{"formula": "MoTeSe", "sg": "Pnma", "xc": "r2SCAN+rVV10", "magnetization M [μB per atom]": 0.00}
{"formula": "Mg4(NO3)(OH)5F2", "sg": "P1", "xc": "r2SCAN+rVV10", "magnetization M [μB per atom]": 0.00}